Computed values

Crystal	Case	Functional	Remark	Shortest Ru-Re bond length between adsorbate and surface [Å]
ruthenocene (RuCp2) on the adsorbate-free Re(0001) surface	molecularly adsorbed at 0.95 per nm²	rev-vdW-DF2	partly dissociated, with a bond stretched by over 18%; at best metastable, as a reacted form is lower in r2SCAN+rVV10	2.57